{"formula": "rhombohedral LaScO3", "sg": "R3c", "xc": "r2SCAN meta-GGA", "arithmetic mean of the Voigt and Reuss shear moduli [GPa]": 78.44, "isotropic Young's modulus in the Voigt–Reuss–Hill (VRH) scheme [GPa]": 197.0, "elastic stiffness coefficient c11 [GPa]": 300.2, "elastic stiffness coefficient c12 [GPa]": 134.5, "elastic stiffness coefficient c13 [GPa]": 74.58}
{"formula": "cubic ordered ScSe0.75S0.25", "sg": "Pm-3m", "xc": "GGA-PBEsol", "arithmetic mean of the Voigt and Reuss shear moduli [GPa]": 46.14, "isotropic Young's modulus in the Voigt–Reuss–Hill (VRH) scheme [GPa]": 119.1, "elastic stiffness coefficient c11 [GPa]": 221.3, "elastic stiffness coefficient c12 [GPa]": 31.86, "elastic stiffness coefficient c44 [GPa]": 27.22, "Poisson's ratio (Voigt–Reuss–Hill average)": 0.291}
{"formula": "monoclinic HgPb2I3Cl", "sg": "Cm", "xc": "MACE-MPA-0 (machine-learned potential)", "arithmetic mean of the Voigt and Reuss shear moduli [GPa]": 2.87, "isotropic Young's modulus in the Voigt–Reuss–Hill (VRH) scheme [GPa]": 7.16, "maximum zone-centre phonon frequency ω_max of the modelled cell [cm^-1]": 144.7, "Poisson's ratio (Voigt–Reuss–Hill average)": 0.248, "polycrystalline longitudinal sound velocity [km/s]": 1.379, "speed of sound (shear waves, polycrystal) [km/s]": 0.798}
{"formula": "rhombohedral HgPbO3", "sg": "R3c", "xc": "DFT-LDA", "arithmetic mean of the Voigt and Reuss shear moduli [GPa]": 42.65, "isotropic Young's modulus in the Voigt–Reuss–Hill (VRH) scheme [GPa]": 115.7, "elastic stiffness coefficient c11 [GPa]": 239.7, "elastic stiffness coefficient c12 [GPa]": 144.8, "elastic stiffness coefficient c13 [GPa]": 99.19, "elastic stiffness coefficient c33 [GPa]": 134.6}
{"formula": "tetragonal Sc4Au4Cu3Ag", "sg": "I4mm", "xc": "PET-MAD-S 1.6 (machine-learned potential)", "arithmetic mean of the Voigt and Reuss shear moduli [GPa]": 42.20, "isotropic Young's modulus in the Voigt–Reuss–Hill (VRH) scheme [GPa]": 112.1, "maximum zone-centre phonon frequency ω_max of the modelled cell [cm^-1]": 252.8, "energy of mixing ΔE_mix (reference states: ScAuAg and ScAuCu, both in space group P4/mmm) [meV atom⁻¹]": 8.778, "Poisson's ratio (Voigt–Reuss–Hill average)": 0.328, "polycrystalline longitudinal sound velocity [km/s]": 4.028}
{"formula": "cubic Ba3AsCl3", "sg": "Pm-3m", "xc": "PET-OMAD-S (machine-learned potential)", "arithmetic mean of the Voigt and Reuss shear moduli [GPa]": 15.04, "isotropic Young's modulus in the Voigt–Reuss–Hill (VRH) scheme [GPa]": 38.47, "elastic stiffness coefficient c11 [GPa]": 70.97, "elastic stiffness coefficient c12 [GPa]": 8.06, "elastic stiffness coefficient c44 [GPa]": 8.71, "Poisson's ratio (Voigt–Reuss–Hill average)": 0.279}
{"formula": "In4SiGe3P4", "sg": "Cm", "xc": "PET-MAD-S 1.6 (machine-learned potential)", "arithmetic mean of the Voigt and Reuss shear moduli [GPa]": 33.93, "isotropic Young's modulus in the Voigt–Reuss–Hill (VRH) scheme [GPa]": 86.55, "Poisson's ratio (Voigt–Reuss–Hill average)": 0.276, "Vickers hardness HV from an empirical formula [GPa]": 5.123, "polycrystalline longitudinal sound velocity [km/s]": 4.847, "speed of sound (shear waves, polycrystal) [km/s]": 2.698}
{"formula": "orthorhombic ordered Cd0.8Zn0.2Se0.4Te0.6", "sg": "Imm2", "xc": "PET-OMat-S (machine-learned potential)", "arithmetic mean of the Voigt and Reuss shear moduli [GPa]": 15.68, "isotropic Young's modulus in the Voigt–Reuss–Hill (VRH) scheme [GPa]": 41.56, "Poisson's ratio (Voigt–Reuss–Hill average)": 0.325, "polycrystalline longitudinal sound velocity [km/s]": 3.339, "speed of sound (shear waves, polycrystal) [km/s]": 1.700, "θD^el [K]": 178.1}
{"formula": "orthorhombic K2BaCdBiSb", "sg": "I2_12_12_1", "xc": "SevenNet-l3i5 (machine-learned potential)", "arithmetic mean of the Voigt and Reuss shear moduli [GPa]": 5.10, "isotropic Young's modulus in the Voigt–Reuss–Hill (VRH) scheme [GPa]": 13.52, "Poisson's ratio (Voigt–Reuss–Hill average)": 0.326, "polycrystalline longitudinal sound velocity [km/s]": 2.096, "speed of sound (shear waves, polycrystal) [km/s]": 1.065, "θD^el [K]": 103.4}
{"formula": "monoclinic CaInLiS3", "sg": "C2/m", "xc": "GGA-PBEsol", "arithmetic mean of the Voigt and Reuss shear moduli [GPa]": 34.16, "isotropic Young's modulus in the Voigt–Reuss–Hill (VRH) scheme [GPa]": 86.70, "Poisson's ratio (Voigt–Reuss–Hill average)": 0.269, "polycrystalline longitudinal sound velocity [km/s]": 5.450, "speed of sound (shear waves, polycrystal) [km/s]": 3.063}
{"formula": "trigonal TiWC", "sg": "P31m", "xc": "PET-OMAD-S (machine-learned potential)", "arithmetic mean of the Voigt and Reuss shear moduli [GPa]": 128.0, "isotropic Young's modulus in the Voigt–Reuss–Hill (VRH) scheme [GPa]": 327.5, "elastic stiffness coefficient c11 [GPa]": 410.7, "elastic stiffness coefficient c12 [GPa]": 164.7, "elastic stiffness coefficient c13 [GPa]": 165.1, "elastic stiffness coefficient c33 [GPa]": 409.7}
{"formula": "monoclinic Sr5BaO6", "sg": "C2/m", "xc": "PET-MAD-S 1.6 (machine-learned potential)", "arithmetic mean of the Voigt and Reuss shear moduli [GPa]": 54.88, "isotropic Young's modulus in the Voigt–Reuss–Hill (VRH) scheme [GPa]": 136.4, "Poisson's ratio (Voigt–Reuss–Hill average)": 0.243, "polycrystalline longitudinal sound velocity [km/s]": 5.575, "speed of sound (shear waves, polycrystal) [km/s]": 3.248, "θD^el [K]": 410.4}
{"formula": "orthorhombic ordered Cd0.2Hg0.8S0.4Se0.6", "sg": "Imm2", "xc": "PET-MAD-S 1.6 (machine-learned potential)", "arithmetic mean of the Voigt and Reuss shear moduli [GPa]": 13.09, "isotropic Young's modulus in the Voigt–Reuss–Hill (VRH) scheme [GPa]": 36.08, "Poisson's ratio (Voigt–Reuss–Hill average)": 0.378, "polycrystalline longitudinal sound velocity [km/s]": 3.048, "speed of sound (shear waves, polycrystal) [km/s]": 1.350, "θD^el [K]": 149.2}
{"formula": "rhombohedral BeHgS2", "sg": "R3m", "xc": "PET-OMAD-S (machine-learned potential)", "arithmetic mean of the Voigt and Reuss shear moduli [GPa]": 28.98, "isotropic Young's modulus in the Voigt–Reuss–Hill (VRH) scheme [GPa]": 76.29, "Poisson's ratio (Voigt–Reuss–Hill average)": 0.316, "polycrystalline longitudinal sound velocity [km/s]": 4.260, "speed of sound (shear waves, polycrystal) [km/s]": 2.208, "θD^el [K]": 275.2}
{"formula": "trigonal VWSi2C4", "sg": "P3m1", "xc": "MACE-MPA-0 (machine-learned potential)", "arithmetic mean of the Voigt and Reuss shear moduli [GPa]": 45.68, "isotropic Young's modulus in the Voigt–Reuss–Hill (VRH) scheme [GPa]": 126.8, "elastic stiffness coefficient c11 [GPa]": 297.3, "elastic stiffness coefficient c12 [GPa]": 133.2, "elastic stiffness coefficient c13 [GPa]": 138.7, "elastic stiffness coefficient c33 [GPa]": 285.7}
{"formula": "NiCu8", "sg": "I4/mmm", "xc": "GFN1-xTB (tight binding)", "arithmetic mean of the Voigt and Reuss shear moduli [GPa]": 18.86, "isotropic Young's modulus in the Voigt–Reuss–Hill (VRH) scheme [GPa]": 52.14, "elastic stiffness coefficient c11 [GPa]": 107.0, "elastic stiffness coefficient c12 [GPa]": 51.44, "elastic stiffness coefficient c13 [GPa]": 64.61, "elastic stiffness coefficient c33 [GPa]": 90.38}
{"formula": "rhombohedral Al7P5As2", "sg": "R3m", "xc": "PET-OMat-S (machine-learned potential)", "arithmetic mean of the Voigt and Reuss shear moduli [GPa]": 44.86, "isotropic Young's modulus in the Voigt–Reuss–Hill (VRH) scheme [GPa]": 112.8, "elastic stiffness coefficient c11 [GPa]": 145.5, "elastic stiffness coefficient c12 [GPa]": 47.92, "elastic stiffness coefficient c13 [GPa]": 38.72, "elastic stiffness coefficient c33 [GPa]": 156.0}
{"formula": "monoclinic ordered SiS0.5TeSe0.5", "sg": "Cm", "xc": "vdW-DF2", "arithmetic mean of the Voigt and Reuss shear moduli [GPa]": 4.21, "isotropic Young's modulus in the Voigt–Reuss–Hill (VRH) scheme [GPa]": 11.27, "maximum zone-centre phonon frequency ω_max of the modelled cell [cm^-1]": 474.1, "energy of mixing ΔE_mix (reference states: Si2SSe3 and Si2STe3, both in space group Cm) [meV atom⁻¹]": 4.120, "Poisson's ratio (Voigt–Reuss–Hill average)": 0.339}
{"formula": "orthorhombic ordered Ta0.75Nb0.25W", "sg": "Pmm2", "xc": "PET-OMAD-S (machine-learned potential)", "arithmetic mean of the Voigt and Reuss shear moduli [GPa]": 90.12, "isotropic Young's modulus in the Voigt–Reuss–Hill (VRH) scheme [GPa]": 239.7, "Poisson's ratio (Voigt–Reuss–Hill average)": 0.330, "polycrystalline longitudinal sound velocity [km/s]": 4.590, "speed of sound (shear waves, polycrystal) [km/s]": 2.312, "θD^el [K]": 300.9}
{"formula": "triclinic BaAgO4", "sg": "P-1", "xc": "LC-ωPBE", "arithmetic mean of the Voigt and Reuss shear moduli [GPa]": 20.20, "isotropic Young's modulus in the Voigt–Reuss–Hill (VRH) scheme [GPa]": 54.04, "maximum zone-centre phonon frequency ω_max of the modelled cell [cm^-1]": 1340, "Poisson's ratio (Voigt–Reuss–Hill average)": 0.338, "polycrystalline longitudinal sound velocity [km/s]": 3.867, "speed of sound (shear waves, polycrystal) [km/s]": 1.914}
{"formula": "tetragonal BaMg4Ge2Si", "sg": "P4/mmm", "xc": "HSE06 hybrid DFT", "arithmetic mean of the Voigt and Reuss shear moduli [GPa]": 44.72, "isotropic Young's modulus in the Voigt–Reuss–Hill (VRH) scheme [GPa]": 104.4, "elastic stiffness coefficient c11 [GPa]": 115.5, "elastic stiffness coefficient c12 [GPa]": 19.29, "elastic stiffness coefficient c13 [GPa]": 24.83, "elastic stiffness coefficient c33 [GPa]": 102.1}
{"formula": "otavite (CdCO3)", "sg": "R-3c", "case": "at 1.5 GPa", "xc": "r2SCAN meta-GGA", "arithmetic mean of the Voigt and Reuss shear moduli [GPa]": 37.13, "isotropic Young's modulus in the Voigt–Reuss–Hill (VRH) scheme [GPa]": 100.5, "elastic stiffness coefficient c11 [GPa]": 206.6, "elastic stiffness coefficient c12 [GPa]": 109.5, "elastic stiffness coefficient c13 [GPa]": 89.81}
{"formula": "rhombohedral LaRhNiZn", "sg": "R3m", "xc": "PET-OMat-S (machine-learned potential)", "arithmetic mean of the Voigt and Reuss shear moduli [GPa]": 28.45, "isotropic Young's modulus in the Voigt–Reuss–Hill (VRH) scheme [GPa]": 74.19, "elastic stiffness coefficient c11 [GPa]": 118.0, "elastic stiffness coefficient c12 [GPa]": 32.79, "elastic stiffness coefficient c13 [GPa]": 38.65, "elastic stiffness coefficient c33 [GPa]": 111.8}
{"formula": "tetragonal Sr2Zn", "sg": "I4/mmm", "xc": "SevenNet-l3i5 (machine-learned potential)", "arithmetic mean of the Voigt and Reuss shear moduli [GPa]": 12.02, "isotropic Young's modulus in the Voigt–Reuss–Hill (VRH) scheme [GPa]": 30.16, "elastic stiffness coefficient c11 [GPa]": 38.42, "elastic stiffness coefficient c12 [GPa]": 8.68, "elastic stiffness coefficient c13 [GPa]": 11.75, "elastic stiffness coefficient c33 [GPa]": 43.50}